According to r2SCAN+rVV10, a surface W atom (bonded to 10 W, and to Sn of the adsorbate; level with the adsorbate-free surface's top heavy atom) beside intact adsorbed Sn(NMe2)4 on pristine tungsten (110) substrate (surface concentration Γ = 0.88 nm⁻²) (remark: at best metastable, as a reacted form is lower) has a shortest W–W bond length of 2.65 Å, a length of the longest tungsten–tungsten bond of 3.22 Å and a distance from surface W to the bonded Sn atom of the adsorbate of 3.40 Å.
At the r2SCAN+rVV10 level, an O atom (in C6H15O6Si; bonded to H and O; accepting an H bond from O, donating an H bond to O) of the adsorbed product of the step O-Si(OEt)3* + O3 → O-Si(OEt)2(OCHMe-OOOH)* (earlier: Si(OEt)4 binds at O-H and loses OEt as EtOH) on α-cristobalite SiO2(101) surface with 4.9 single silanol groups per nm² (surface concentration Γ = 0.61 nm⁻²) (remark: the product may have lower forms) shows a bonded O–H distance of 0.98 Å, a bond length d(O-O) of 1.41 Å, a r(H···A) as hydrogen-bond acceptor from O–H of 1.80 Å, a donated H-bond length (H···O) of 2.10 Å and a height along the surface normal, measured from the adsorbate-free slab's topmost heavy atom of 1.8 Å.
At the HSE06 ΔSCF on r2SCAN+rVV10 geometries level, a Mg atom (in C5H5Mg; bonded to 5 C, and to 2 O of the surface) of the adsorbed product of the step O-H* + MgCp2 → O-Mg(C5H5)* + CpH on germanium (100) surface (2×1) whose dimers each carry one hydrogen atom and one OH group, with all the groups on the same side of the row (surface concentration Γ = 0.78 nm⁻²) (remark: its lab check passed, but had no case like this; its calibration, in a metal, may not carry over; the product may have lower forms) shows a Mg 2p3/2 core ionization energy (relative to the vacuum level of the surface with no adsorbate, calibrated using one experimental peak) of 55.15 eV.
According to r2SCAN+rVV10, (0001)-oriented wurtzite Al0.67Sc0.33N between short-circuited titanium-terminated TiN(111) electrodes (8 cation planes thick, ordered alloy with zigzag chains of the rarer cation, rock-salt TiN strained to fit the film, abrupt single-domain model, polarized from bottom to top, with one N vacancy in the outermost layer at the bottom interface, one per 55 Å², neutral cell, planes counted from the interface that the polarization points away from) (remark: not checked against measurements; the electrode is strained by up to 5.6%) has a polar cation–anion off-centring along the film normal in cation layer 7 of 0.53 Å and a polar cation–anion off-centring along the film normal in cation layer 8 of 0.57 Å.
According to r2SCAN meta-GGA, an O atom (bonded to 1 In and 2 Zn; to 1 In, 1 Ga and 2 Zn without the defect; 1.75 Å from the defect) at an O vacancy (charge +2; the missing O was bonded to 1 In, 1 Ga and 1 Zn; nearest metals Ga at 1.8 Å, Zn at 2.1 Å, In at 2.4 Å, Zn at 3.3 Å and In at 3.4 Å) in amorphous indium gallium zinc oxide with an atomic ratio of In:Ga:Zn = 5:1:3 (remark: not checked against measurements; a learned potential made the glass; without the cell's charged background, about 0.2 eV higher per unit of positive charge; with the core hole its sign may differ) has an initial-state contribution to the O 1s binding energy shift from the average over O atoms in the defect-free film of -0.16 eV and an initial-state O 1s core-level shift (CLS) from the same atom's binding energy in the pristine structure of 0.03 eV.
At the LAK on r2SCAN geometries level, an In atom (bonded to 5 O; 2.72 Å from the defect) at interstitial H (charge +1; as a hydroxyl; nearest metals Zn at 2.5 Å, Zn at 2.5 Å, Zn at 2.5 Å, In at 2.7 Å and In at 2.8 Å) in amorphous In-Zn oxide (In:Zn = 1:1) (remark: such values missed their lab check, which had only other elements; a learned potential made the glass; includes a lasting rearrangement of the glass) shows a ¹¹⁵In C_Q of 199 MHz.
According to optB88-vdW//rev-vdW-DF2, AlI3* → AlI2* + I* on Al/Sc-terminated Al3Sc(111) with 3.0 Cp/nm² preadsorbed (A = 2.03 nm²) (remark: the same calculation in rev-vdW-DF2 missed its lab check on clean surfaces' barriers; an adsorbed state may be short-lived; may include a further rebuilding of the surface) has an intrinsic activation energy of the surface step, from the adsorbed reactant of 0.47 eV.
According to ωB97M-V/SMD//B3LYP-D4, the aqueous cleavage of the Hf-N bond of Hf(NH2)3-NHHf(NH2)3 (a cluster model of a nitrogen-rich nitride of Hf) by F⁻ (pathway other than the lowest located, new ligand first coordinates at the metal center, 3 additional waters treated explicitly, 1 molar etchant) (remark: this method missed its lab check; rough, as a constrained structure stands in for a saddle; the metal has fewer neighbors than in many solids, so may react far more easily than its film; the metal may hold too few waters; ωB97M-V's barriers on metals are below measured ones; forms with a further bridge, which can be much lower, were left out) has an overall free-energy barrier ΔG‡ (25 °C, largest climb from the reactants or any earlier minimum) of 68.9 kJ/mol.
At the RPBE//rev-vdW-DF2 level, SiI* on Si-terminated Mo3Si(110) precovered with 17.7 Si*/nm² (A = 1.35 nm²) (remark: the same calculation in rev-vdW-DF2 missed its lab check on clean surfaces; the surface itself rearranges; the search may have missed a lower arrangement of the layer) shows a formation energy referenced to gas-phase SiH4, HI and H2 of -1.14 eV and a change in adsorption energy relative to the clean surface (positive = weaker binding) of 0.03 eV.
According to r2SCAN on r2SCAN+rVV10 geometries, the reaction Al-O + HBr → Al-Br + H-O of one molecule with one Al-O bond in non-crystalline Al3O3N (one representative 1.76 Å bond, attacked Al coordinated by 2 O and 2 N, leaving O by 3 Al at 93° and 137° to that bond) (remark: barely checked against measurements; a learned potential made the glass; other bonds change too; probably about 0.2 eV too low, to judge by coupled cluster on molecules; the search is unsure in glasses with a metal; the attacked bond doesn't fully break) has a transition state energy ETS (referenced to the free gas and pristine glass) of 5.13 eV and an activation energy Ea from the lowest-energy pre-reaction state at the bond of 0.19 eV.
According to LAK on r2SCAN geometries, AlAs (space group F-43m) doped with 6.8×10²⁰ cm⁻³ Te occupying 3.12% of the As sublattice (neutral dopants arranged periodically, fixed undoped r2SCAN cell, without spin-orbit interaction) (remark: not checked against measurements) has an EF − E_CBM of the pure host at equal electron concentration with a homogeneous compensating background charge of 0.300 eV.
At the r2SCAN+rVV10 on rev-vdW-DF2 geometries level, an ordered monolayer of the amine C8H19N (R-NH2 → RNH2*, R = octyl) on bare β-Mo2N(001) (5.54 molecules per nm², 1 per cell) (remark: this kind of calculation missed its lab check; r2SCAN+rVV10's magnetism here may be an artefact; such changes were mostly too negative) shows a change in work function after coating (Δφ) of -2.54 eV.